Computed values

crystal & symmetry & system & method & remark & result \\
\hline
ScIn₃S₆ & R3̄ & (101̄0) plane strained biaxially by +0.5% & r²SCAN & - & strain-induced change in total energy 0.393 meV atom⁻¹; average of the two in-plane principal stresses (tension taken as positive) 0.620 GPa \\
Ag₂PdO₂ & Immm & (010) plane strained biaxially by +1% & r2SCAN+rVV10 & - & strain-induced change in total energy 1.249 meV atom⁻¹; average of the two in-plane principal stresses (tension taken as positive) 1.605 GPa \\
ordered Mg₀.₂Cd₀.₄Hg₀.₄Te & I4̄m2 & +2% [001] uniaxial strain, lateral dimensions fixed & PET-MAD-S 1.6 (machine-learned potential) & - & strain-induced change in total energy 2.064 meV atom⁻¹; uniaxial normal stress (compression negative) 0.932 GPa \\
Cs₄IrS₄ & C2/m & +3% [100] uniaxial strain, lateral dimensions fixed & PET-OMat-S+D3(BJ) (machine-learned potential) & not the ground state & strain-induced change in total energy 2.702 meV atom⁻¹; uniaxial normal stress (compression negative) 0.789 GPa \\
InSc₂Al₄N₇ & R3m & (0001) plane strained biaxially by +1% & PET-MAD-S 1.6 (machine-learned potential) & - & strain-induced change in total energy 2.769 meV atom⁻¹; average of the two in-plane principal stresses (tension taken as positive) 3.594 GPa \\
TiAu2 & I4/mmm & -0.75% biaxial strain in the (110) plane & MACE-MPA-0 (machine-learned potential) & - & strain-induced change in total energy 2.330 meV atom⁻¹; average of the two in-plane principal stresses (tension taken as positive) -2.930 GPa \\
Ba₂PbTiO₆ & Fm3̄m & (001) plane strained biaxially by +2% & PBEsol & - & strain-induced change in total energy 9.309 meV atom⁻¹; average of the two in-plane principal stresses (tension taken as positive) 5.384 GPa \\
ordered Cs₀.₄Na₀.₂Li₀.₄Br & P1 & +3% [100] uniaxial strain, lateral dimensions fixed & PET-OMAD-S+D3(BJ) (machine-learned potential) & doubtful & strain-induced change in total energy 2.216 meV atom⁻¹; uniaxial normal stress (compression negative) 0.769 GPa \\
AgFeSnSe₄ & Imma & (001) plane strained biaxially by +2% & SevenNet-0 (machine-learned potential) & - & strain-induced change in total energy 2.876 meV atom⁻¹; average of the two in-plane principal stresses (tension taken as positive) 1.010 GPa \\
K₄Na₂SbBi & P6̄m2 & -1.2% strain applied along the [11̄00] axis & PBEsol & - & strain-induced change in total energy 0.561 meV atom⁻¹; uniaxial normal stress (compression negative) -0.347 GPa \\
In₃Ga₄P₄As₃ & R3m & (0001) plane strained biaxially by -1.5% & HSE06 & - & strain-induced change in total energy 3.194 meV atom⁻¹; average of the two in-plane principal stresses (tension taken as positive) -1.979 GPa \\
ZrSn₂S₄Se₂ & C2/m & under biaxial strain of +3% in the (001) plane, other dimensions fixed & PET-MAD-S 1.6+D3(BJ) (machine-learned potential) & - & strain-induced change in total energy 18.83 meV atom⁻¹; average of the two in-plane principal stresses (tension taken as positive) 3.976 GPa \\
zircon-type LuVO4 & I41/amd & +1% uniaxial strain along [110], other dimensions held & r²SCAN & - & strain-induced change in total energy 0.396 meV atom⁻¹; uniaxial normal stress (compression negative) 1.803 GPa \\
Y2WMoGe2C & Cm & +3% uniaxial strain along [001], other dimensions held & r²SCAN & - & strain-induced change in total energy 10.22 meV atom⁻¹; uniaxial normal stress (compression negative) 6.001 GPa \\
Nb & - & -3% strain applied along the [001] axis & ADP (force field) & - & strain-induced change in total energy 7.746 meV atom⁻¹; uniaxial normal stress (compression negative) -4.379 GPa \\
BaLaCuS₂Se & Cmcm & (100) plane strained biaxially by +1.5% & r²SCAN & - & strain-induced change in total energy 2.942 meV atom⁻¹; average of the two in-plane principal stresses (tension taken as positive) 1.228 GPa \\